Calculated properties

single Ag atom adsorbed on monolayer WSe$_2$
functional: rev-vdW-DF2
remark: the same calculation in r2SCAN+rVV10 missed its lab check on metal adatoms
adsorption energy from the free atom (negative if bound): -0.588 eV

single K atom on freestanding pristine monolayer 1H-MoTe$_2$, where it lands
functional: r²SCAN+rVV10
remark: this method missed its lab check
distance from the sheet's mid-plane: 4.50 Å

wurtzite ZnO doped with 16.7% Mg on the cation sites, stress-free, one quasi-random Zn40Mg8O48 cell
functional: r²SCAN+rVV10
effective coordination number of Zn: 4.0
mean bond length of Zn: 1.969 Å
effective coordination number of Mg: 4.0
mean bond length of Mg: 1.959 Å
effective coordination number of O: 4.0
mean bond length of O: 1.967 Å

W [Im-3m], interstitial F, most stable site, F next to 4 W, F taken from F2 gas
functional: RPBE on rescaled r²SCAN geometries
remark: not checked against measurements
solution energy (without zero-point energy): 3.30 eV
solution energy (with zero-point energy from r2SCAN): 3.37 eV

amorphous In-Ga-Zn oxide (In:Ga:Zn = 2:2:1), O atom (bonded to 2 In and 1 Zn at 1.88 to 2.15 Å), defect-free, quenched sample 7
functional: r2SCAN
remark: such values missed their lab check; a learned potential made the glass
quadrupole coupling C_Q of ¹⁷O: 3.76 MHz
field-gradient asymmetry η: 0.20

a 2-atom Ru cluster on bare RuO2(110)
functional: PBEsol
remark: the slab's magnetism may be an artefact; the same calculation in r2SCAN+rVV10 missed its lab check; reactions weren't searched for, so a lower one may exist
energy of a form that breaks surface bonds, relative to the lowest intact form: -0.65 eV

CaMgSi$_2$O$_6$ with an amorphous structure, reaction Si-O + H2O → Si-OH + H-O of one molecule with one Si-O bond, at one 1.91 Å bond picked for a low product, with the attacked Si bonded to 5 O, and the leaving O to 2 Si and 1 Mg at angles of 93° and 138° to the bond
functional: PBE0-D3(BJ) on r²SCAN+rVV10 geometries
remark: a learned potential made the glass
calculated gap of the cell at Γ (before the molecule comes): 6.59 eV
calculated gap of the cell at Γ (with the molecule beside it, before it reacts): 6.66 eV
calculated gap of the cell at Γ (in the product): 6.25 eV

SiCl$_4$ adsorbed on fluorinated β-Ga$_2$O$_3$(010) with 2.9 terminal and 8.7 bridging F per nm², coverage 0.73 per nm², reacted: split into SiCl3 (on F) and Cl (on Ga), 1 Si-Cl bond opened
functional: r²SCAN+rVV10
remark: not checked against measurements; the surface is metastable, as it has a lower form; other products may be lower
reactive adsorption energy from the gas (negative if exothermic): -1.49 eV